Simulation summary

| formula | symmetry | case | experiment | theory | remark | result |
|---|---|---|---|---|---|---|
| Ca₂PbF₆ (calcium lead fluoride) | P-6, #174 | - | - | r2SCAN | - | crystal density 5.64 g/cc; energy relative to the most stable decomposition products 39 meV atom⁻¹; cohesive energy 5.01 eV per atom |
| MgZnGe₂Te₅ (0001) surface | P3m1, #156 | - | - | r²SCAN+rVV10 | perhaps lowered by a distortion | surface energy σ 0.19 J/m² |
| RbInTe₂ (rubidium indium telluride) | C2/c, #15 | - | - | HSE06 | - | calculated E_g 2.21 eV |
| Ag8Te | P4/nmm | - | - | r²SCAN+rVV10 | - | bulk modulus B_0 89 GPa |
| D019 Co₃Pt (0001) surface | P6₃/mmc, #194 | slab: large | - | RPBE | - | ΔE_O (RPBE) 0.15 eV |
| PbO₂ (lead oxide) | P2/m, #10 | - | PbO2 (P42/mnm): formation enthalpy -66.3 kcal/mol (298 K) | r2SCAN | - | E_form -0.89 eV per atom |
| BiPtTe (bismuth platinum telluride) | P3m1, #156 | - | - | r²SCAN+D4 | - | shear elastic modulus 18 GPa; elastic modulus 48 GPa |
| In₇Ga₈Al₁₆IrO₄₈ (1 0 0) surface | P2, #3 | - | - | r2SCAN | - | surface energy σ 0.62 J/m² |
| MgIn₄ON₄ | Pmc2₁, #26 | - | - | the study of doping limits (r²SCAN+rVV10, against HSE06's band edges) | - | n-type doping limit (E_CBM − E_F) -1.64 eV; p-type pinning level E_pin − E_VBM 0.35 eV |
| KTh₂(PO₄)₃ (10-14) surface | R-3c, #167 | - | - | r2SCAN | perhaps lowered by a distortion | surface energy σ 0.73 J/m² |
| Sr7In | Pnma | (010) surface | - | RPBE | - | ΔE_N (RPBE) -1.25 eV |
| Cd₂Zn₃I₈ (cadmium zinc iodide) | P2₁/m, #11 | neutral cadmium vacancy defect, Cd-rich regime | - | r²SCAN+rVV10 | - | energy of formation 0.59 eV |
| LiMg₂InF₈ (lithium magnesium indium fluoride) | P2/c, #13 | - | - | HSE06 | - | calculated E_g 7.33 eV |
| ZrMoN₂ (zirconium molybdenum nitride) | P6₃/mmc, #194 | - | - | r2SCAN | - | E_form -0.94 eV per atom |
| CsLaIr₄Ge₂Si₂ | P4/mmm, #123 | - | - | r2SCAN | - | net spin moment 0.00 μB/atom |
| TaNbSi4 | P6422 | - | - | r2SCAN | - | crystal density 7.38 g/cc; energy relative to the most stable decomposition products 0 meV atom⁻¹; cohesive energy 6.01 eV per atom; density of states at the Fermi level 0.32 per eV per atom |